Computed values

Zr3Co4Ge2Si2 (space group Immm); r2SCAN; DOS near EF (about ±0.4 eV) 0.634 states/eV per atom; isotropic shear modulus μ (Hill approximation) 111.2 GPa; E_VRH 277.4 GPa; VRH Poisson's ratio 0.247; polycrystalline P-wave velocity 6.645 km/s; transverse elastic wave velocity in the polycrystal 3.851 km/s
HfTi3Si2Ge2 (space group Pm); PBEsol; cell volume per atom 15.6 Å³/atom
YBrClI (space group P-1), ε_[010] = +0.5%, uniaxial; LDA; me* 1.26 m_0
TaNbWMo (space group F-43m), under uniaxial strain of +2.25% in the [001] direction, other dimensions fixed; MS2; computed bandgap 0.00 eV